Simulation summary

DFT-r2SCAN predicts that SrCa₃Pt (space group Cmmm) has an interband ε2 at 3 eV of 3.5 and an interband ε2 at 5 eV of 2.5.